DFT results

We ran r2SCAN+rVV10 on trigonal MoWTeSeS2 (P3m1) and found that its states at Fermi level with spin-orbit coupling is 0.07 per eV per atom. We ran r2SCAN meta-GGA on U2Re3Si5 (P4/mnc) and found that its states at Fermi level with spin-orbit coupling is 0.65 per eV per atom.